Calculated properties

| Compound | Symmetry | Theory | Remark | Result |
|---|---|---|---|---|
| HfV₂WO₁₀ | P4, tetragonal | r²SCAN | doubtful: two programs disagree under PBEsol | smallest first-neighbour distance of tungsten 1.759 Å |
| Sr₂LaWO₆ | C2/m, monoclinic | r²SCAN | - | smallest first-neighbour distance of tungsten 1.968 Å; d_max from W to its first coordination shell 1.978 Å |
| W₄BC | P2/c, monoclinic | r²SCAN | - | smallest first-neighbour distance of tungsten 2.105 Å; d_max from W to its first coordination shell 2.165 Å |
| W₂Mo₂NbCrC₆ | Cm, monoclinic | r²SCAN | - | smallest first-neighbour distance of tungsten 2.167 Å; d_max from W to its first coordination shell 2.198 Å |
| NbWSe5 | P21/m | r²SCAN+rVV10 | - | smallest first-neighbour distance of tungsten 2.508 Å; d_max from W to its first coordination shell 2.805 Å |
| WCo₂ | C2/m, monoclinic | r²SCAN | - | smallest first-neighbour distance of tungsten 2.467 Å; d_max from W to its first coordination shell 2.782 Å |
| W18O49 | P2/m | r²SCAN | - | smallest first-neighbour distance of tungsten 1.778 Å; d_max from W to its first coordination shell 2.102 Å |
| W2Mo2S2Te5Se | Cm | HSE06+D3 | - | smallest first-neighbour distance of tungsten 2.400 Å; d_max from W to its first coordination shell 2.706 Å |
| Sr3WO6 | C2/m | HSE06 | - | smallest first-neighbour distance of tungsten 1.925 Å; d_max from W to its first coordination shell 1.928 Å |
| NbWCN | Pm, monoclinic | r²SCAN | - | smallest first-neighbour distance of tungsten 1.943 Å; d_max from W to its first coordination shell 2.103 Å |
| Nb₂MoWSe₈ | Pm, monoclinic | r²SCAN+D3(BJ) | - | smallest first-neighbour distance of tungsten 2.537 Å; d_max from W to its first coordination shell 2.545 Å |
| WNb3S7Te | Pm | r²SCAN+rVV10 | - | smallest first-neighbour distance of tungsten 2.397 Å; d_max from W to its first coordination shell 2.425 Å |
| double perovskite tricalcium tungstate | - | r²SCAN | - | smallest first-neighbour distance of tungsten 1.922 Å; d_max from W to its first coordination shell 1.942 Å |
| Cr₃WB₄ | Pc, monoclinic | r²SCAN | - | smallest first-neighbour distance of tungsten 2.212 Å; d_max from W to its first coordination shell 2.327 Å |